Simulation summary

AlIn3P4 (space group R3m), (0001) in-plane biaxial strain of +2% by PBEsol (remark: doubtful) → ⟨ε∞⟩ 10.85, long-wavelength index of refraction (isotropic average) 3.294